Simulation summary

We ran r2SCAN+rVV10 on cubic Y2Ti2O7(100) with a δ-Ni2Si(100) overlayer and found that its closest atomic contact across the interface is 1.66 Å and its interfacial dipole shift is 0.85 eV.